Simulation summary

1. amorphous Al2O3 surface at a coverage of 7.2 OH per nm², C atom (in C2H6In; bonded to 3 H and In; C-In 2.15 Å) of the adsorbed product of the step O-H* + InMe3 → O-InMe2* + CH4, 0.90 nm⁻² coverage: HSE06 ΔSCF on r2SCAN+rVV10 geometries (remark: its lab check passed, but had no case like this; one small patch, and a learned potential made the glass; the surface is metastable, as it has a lower form; the product may have lower forms) C 1s binding energy (referenced to the vacuum level of the adsorbate-free surface, calibrated to one measured line) 289.57 eV
2. amorphous ternary oxide containing gallium and zinc in a mole ratio of 5 to 1, Ga atom (bonded to 5 O at 1.90 to 1.98 Å), defect-free quenched configuration #3: r2SCAN (remark: such values missed their lab check; a learned potential made the glass) nuclear quadrupole coupling constant C_Q of ⁷¹Ga -13.8 MHz, EFG asymmetry parameter η 0.85